Formula & Symmetry & Functional & Long-wavelength refractive index & Electronic contribution to the dielectric constant & Refractive index at a wavelength of 589 nm & Optical anisotropy Δn in the long-wavelength limit & Birefringence at 589 nm & Abbe's number \\
\hline
C₁₆H₁₆Se₂ & P2₁/c & r²SCAN+rVV10 shifted to the HSE06 gap & 1.91 & 3.64 & 1.97 & 0.179 & 0.203 & 22 \\